Formula; Case; Functional; Remark; Electron affinity χ [eV]
Hf3TiSe8; sheet; PBEsol; -; 5.3
WMoS4; sheet; HSE03; -; 3.9
zirconium(IV) sulfide; 2D sheet; LDA; -; 5.6
TiSSe; 2D sheet; PBEsol; doubtful; 5.7
platinum ditelluride; 2D sheet; HSE06@PBE; -; 3.9
HfSn3Se6S2; 2D sheet, +1.5% biaxial strain in its plane; PBE0@PBE; -; 5.4
BiSb5Te9; 2D sheet; WC; -; 4.3
ZrSSe; sheet, on the lattice of SnSSe; HSE03; -; 5.0
gallium(II) telluride; 2D sheet, +1.5% biaxial strain in its plane; PBEsol; -; 3.9
Ga4TeSeS2; sheet; PBEsol; doubtful; 4.2
ordered WSe1.5Te0.5; 2D sheet, +2.25% uniaxial strain in its plane, at right angles to a shortest lattice vector, other dimensions held; r2SCAN; doubtful; 4.0
BiSbI6; 2D sheet, -2% uniaxial strain along a shortest lattice vector; r2SCAN; -; 4.0
VReSe2S2; sheet, +0.5% uniaxial strain in its plane, at right angles to a shortest lattice vector; PBE; doubtful; 4.3
HfSn2S3Se3; 2D sheet; HSEsol; doubtful; 5.6
Hf3Se5Te; 2D sheet, +0.8% uniaxial strain along a shortest lattice vector; HSE06@PBE; -; 4.5
Sb2Se2Te; 2D sheet, +1.5% biaxial strain in its plane; PBE; doubtful; 4.6
SnGeBi4Se8; sheet; r2SCAN; doubtful: the k-points may have missed a band edge, or a crossing of bands; 5.9
NiSnO2Cl2; sheet, +1.5% uniaxial strain along a shortest lattice vector, other dimensions held; rSCAN; doubtful; 4.3
magnesium aluminum hydride; 2D sheet, +0.5% biaxial strain in its plane; LAK; -; 2.8
Hf2ZrS6; sheet, -1% biaxial strain in its plane; rev-vdW-DF2; -; 5.4
Pt3GeSe4; 2D sheet; optB88-vdW; doubtful; 5.5
GeSSe; sheet; HSE06; doubtful: the step to a band edge, which was taken from another method's bands, may not hold here; 5.6
GeSb2S2Te2; 2D sheet; PBEsol; doubtful; 5.0
CaZnCl4; sheet, +3% biaxial strain in its plane; HSE06@PBE; -; 3.6
arsenic selenide; 2D sheet, +2.4% uniaxial strain in its plane, at right angles to a shortest lattice vector; PBEsol; -; 4.6
molybdenum disulphide; 2D sheet, +2.4% biaxial strain in its plane; WC; -; 4.6
W3S5Te; sheet, -0.75% biaxial strain in its plane; PBEsol; doubtful; 3.3
ordered InTe0.5Se0.5; 2D sheet, +2.25% biaxial strain in its plane; HSEsol; doubtful; 4.3
ordered W0.5Mo0.5Se2; 2D sheet; PBEsol; -; 3.8
lead monoxide; 2D sheet, -0.5% biaxial strain in its plane; HSE06; -; 1.8
bismuth(III) sulfide; 2D sheet; rVV10; -; 5.5
ordered Mo0.75W0.25Se2; 2D sheet; HSEsol; -; 5.4